Q: What does r2SCAN give for K2ZnPH [P21/m]?
A: The nearest neighbours (Zn–H) is 1.70 Å, the nearest neighbours (Zn–P) is 2.31 Å and the nearest neighbours (K–H) is 2.75 Å.

Q: What does r2SCAN+rVV10 give for Tl2MgUSe4 [P2/m]?
A: The nearest neighbours (Mg–Se) is 2.79 Å, the nearest neighbours (U–Se) is 2.79 Å and the nearest neighbours (Tl–Se) is 3.26 Å.

Task: estimate the r2SCAN+rVV10 result for AcMg3Sb3 [R-3].
Answer: nearest neighbours (Mg–Sb) 2.85 Å and nearest neighbours (Ac–Sb) 3.36 Å

Q: What does r2SCAN+U give for AgCuFe2O4 [P-6m2]?
A: The nearest neighbours (Cu–O) is 1.83 Å, the nearest neighbours (Fe–O) is 2.03 Å and the nearest neighbours (Ag–O) is 2.09 Å.

Q: What does r2SCAN give for Na4AgCl5 [Immm]?
A: The nearest neighbours (Na–Cl) is 2.78 Å and the nearest neighbours (Ag–Cl) is 2.79 Å.

Q: What does r2SCAN give for KNaNbF6 [C2/c]?
A: The nearest neighbours (Nb–F) is 1.98 Å, the nearest neighbours (Na–F) is 2.29 Å and the nearest neighbours (K–F) is 2.66 Å.

Q: What does r2SCAN give for MoCoP [P-62m]?
A: The nearest neighbours (Co–P) is 2.18 Å and the nearest neighbours (Mo–P) is 2.36 Å.

Q: What does r2SCAN+U give for Sr5Fe4WO15 [C2/m]?
A: The nearest neighbours (W–O) is 1.90 Å, the nearest neighbours (Fe–O) is 1.91 Å and the nearest neighbours (Sr–O) is 2.68 Å.

Task: estimate the r2SCAN+rVV10 result for BaLaAuTeS2 [Cmcm].
Answer: nearest neighbours (Au–S) 2.52 Å, nearest neighbours (Au–Te) 2.78 Å, nearest neighbours (La–S) 2.92 Å and nearest neighbours (Ba–S) 3.23 Å

Task: estimate the r2SCAN result for NbZnGa2 [I-4m2].
Answer: nearest neighbours (Nb–Ga) 2.64 Å and nearest neighbours (Zn–Ga) 2.64 Å

Task: estimate the r2SCAN result for LaTiSn [P4/nmm].
Answer: nearest neighbours (Ti–Sn) 2.91 Å and nearest neighbours (La–Sn) 3.28 Å

Q: What does r2SCAN give for CaTcF6 [P312]?
A: The nearest neighbours (Tc–F) is 1.94 Å and the nearest neighbours (Ca–F) is 2.26 Å.

Task: estimate the r2SCAN result for Na2SO4 [Cmcm].
Answer: nearest neighbours (S–O) 1.47 Å and nearest neighbours (Na–O) 2.32 Å

Task: estimate the r2SCAN result for PdRhGeO6 [P42nm].
Answer: nearest neighbours (Ge–O) 1.88 Å, nearest neighbours (Rh–O) 1.94 Å and nearest neighbours (Pd–O) 1.97 Å

Task: estimate the r2SCAN result for Pd6Zn5Al [Immm].
Answer: nearest neighbours (Pd–Al) 2.61 Å and nearest neighbours (Pd–Zn) 2.63 Å

Q: What does r2SCAN give for Co2Ni5Pt [Pbam]?
A: The nearest neighbours (Co–Ni) is 2.44 Å, the nearest neighbours (Ni–Ni) is 2.47 Å and the nearest neighbours (Ni–Pt) is 2.53 Å.